Crystal, Symmetry, Functional, Remark, Formation energy [eV per atom]
Fe1 Hf2 Na1 O6, Amm2, LAK, not the ground state; doubtful: it includes the strain energy of another functional's geometry, -2.86
N8 Pb1 Si5, R3̄m, WC, doubtful: it includes the strain energy of another functional's geometry, -0.53
Ti2NO, R-3m, SevenNet-0 (machine-learned potential), -, -2.15
Ga2 N1 P1, P6̄m2, DFT (LDA), doubtful: it relaxed to a cell whose proportions differ from the given one's by over 8%, 0.37
Hf4PtZn, C2/m, DFT (LDA), -, -0.49
Bi1 Sb1 Se3, Cc, DFT-r2SCAN, doubtful: it relaxed to a cell whose proportions differ from the given one's by over 8%, -0.28
Pb2Si3C3Sn2, P3m1, rev-vdW-DF2, -, 0.36
HfPdS4, P2/m, DFT-r2SCAN, doubtful: it includes the strain energy of another functional's geometry, -0.96